Compound	Space group	Functional	Remark	ΔH$_{mix}$ relative to CuGa$_{2}$AsSe$_{2}$ (I$\bar{4}$m2) and CuGa$_{2}$AsS$_{2}$ (I$\bar{4}$m2) [meV atom⁻¹]
orthorhombic CuGa$_{2}$AsSeS	C222$_{1}$, no. 20	HSE06	doubtful: it includes the strain energy of another functional's geometry	-0.161